Simulation summary

B1 Ba1 Se4 Y1 (space group P21/m), point defect Cl_Se (site 1 of 3), sublattice concentration 1/16 | r2SCAN+D3(BJ)-ATM | substitutional energy: -0.38 eV
O11 Sn4 Sr4 (space group Pm), point defect Pb_Sn (5-fold site), 25% Pb-doped | PBE0 | calculated width of the largest electronic gap close to EF: 2.162 eV | calculated electronic gap between occupied and empty levels: 2.162 eV
Ca1 Cr2 O8 Sr1 (space group C2/m) | r2SCAN | directionally averaged hole effective mass (harmonic mean): 2.820 m0 | ΔE_mix vs. Imma CaCrO4 and Imma SrCrO4: -0.706 meV/atom
Ag3 In3 Ni4 (space group P-3m1), point defect Ga_In (11-fold site), sublattice concentration 1/9 | LDA (remark: doubtful: it includes the strain energy of another functional's geometry) | substitutional energy: -0.06 eV
Co2 Hf3 Rh1 (space group P4/mmm) | r2SCAN | mean density of states in a window of roughly ±0.2 eV centred on EF: 0.548 states/eV per atom | degree of spin polarisation around EF: 45.07 % | max. atomic spin moment ms: 1.511 μ_B
luzonite Cu3AsS4, point defect Au_Cu (site 1 of 2), sublattice concentration 1/12 | BEEF-vdW | mean density of states in a window of roughly ±0.4 eV centred on EF: 0.240 states/eV per atom
Zr3TiSe8 (space group R-3m) | HSE06+D3 | volume per atom: 25.9 Å³ per atom
CsRbCd2Sb2 (space group P4mm), In substituting for Cd, 1 in 8 | r2SCAN-L | mean density of states in a window of roughly ±0.4 eV centred on EF: 0.085 states/eV per atom
CeNi9Si2 (space group I41/amd) | SevenNet-l3i5 (machine-learned potential) | heat of formation: -0.49 eV atom⁻¹
CrIr2Zn (space group P4/mmm), neutral Zn-on-Cr antisite, 32-atom cell | PBEsol | mean density of states in a window of roughly ±0.4 eV centred on EF: 0.724 states/eV per atom
C7 Nb2 S1 Ta8 (space group Cc), two widely spaced dopants | optB88-vdW | mean density of states in a window of roughly ±0.4 eV centred on EF: 0.369 states/eV per atom
Cl6 K3 Y1 (space group R-3) | optB86b-vdW | calculated width of the largest electronic gap close to EF: 5.351 eV | calculated electronic gap between occupied and empty levels: 5.351 eV
ZrNb4VIr2 (space group P-4m2) | PET-MAD-S 1.6 (machine-learned potential) | θD from the mean sound velocity: 324.6 K
Al5 As2 P3 (space group C2) | PBEsol | calculated width of the largest electronic gap close to EF: 1.372 eV | calculated electronic gap between occupied and empty levels: 1.372 eV
Ag6 Ca1 Sr2 (space group P6/mmm), (10-10) surface, thickness t = 7.1 Å | PBEsol (remark: doubtful) | electron work function: 3.44 eV
YZnGa (space group P63mc), Au substituting for Zn, 1 in 8 | r2SCAN | a-axis lattice constant: 4.386 Å | cell parameter along the c axis: 7.249 Å | doped-site bond distance d_avg, averaged over the 3 nearest neighbours: 2.627 Å | relative change in mean atomic volume: 0.902 %
Au1 C2 Ti4 Zn1 (space group P-6m2), (11-20) surface, thickness t = 6.1 Å | HSE06 (remark: doubtful: it includes the strain energy of another functional's geometry) | surface energy: 2.21 J m⁻²
Al2 Pu1 (space group Fd-3m) | PBEsol+D3(BJ)-ATM | max. atomic spin moment ms: 4.789 μ_B
La6 O12 Zr1 (space group R-3), point defect La_i×, 38-atom simulation cell, with respect to the elemental phases | r2SCAN | E_f: -8.41 eV
Cr1 Ta12 (space group R-3m), (10-11) surface, thickness t = 13.8 Å | rMS-RPBEl | electron work function: 3.95 eV
Cl6 Li1 Pb1 Rb1 (space group P312), (11-20) surface, thickness t = 9.9 Å | HSE06 | calculated bandgap: 1.56 eV
Hf1 N1 W1 (space group P3m1) | PET-OMat-S (machine-learned potential) | softest optical mode frequency at q = 0 (negative if unstable): 89.31 1/cm
Au3 Cu1, (0001) thin film, film thickness ca. 12 Å, {0001} surface in the underlying hexagonal setting, Zn substitution at the outermost Au positions | HSE06 | calculated bandgap: 0.00 eV
La2TiIr3Si4 (space group P-4m2), neutral Ir vacancy (5-fold site), 30-atom cell | PBEsol | mean density of states in a window of roughly ±0.4 eV centred on EF: 0.622 states/eV per atom